When BaPdSiGe2 (I4mm) is calculated with DFT-HSE06, the lowest q = 0 optical phonon frequency ν$_{opt}$ (minus sign if imaginary) is 109.7 1/cm.
We ran DFT-PBEsol on HfZr5Rh4Cu2 (I4mm) (+3% biaxial strain in the (110) plane) and found that its volume per atom is 17.2 Å³/atom.
When NaCaCO$_{3}$F (P-6m2, No. 187) is calculated with G0W0+BSE, the binding energy of the first direct exciton is 1.915 eV and the index of refraction at 589 nm (excitons included) is 1.566.
We ran LDA (VWN) on rock-salt strontium monoxide (Fm-3m, No. 225) (at p = 8 GPa) and found that its calculated E$_{g}$ (direct) is 3.103 eV. Experiment gives SrO (NaCl type, Fm-3m) at ambient pressure a smallest direct gap of 5.79 eV (single crystal, 2 K, direct gap at X point).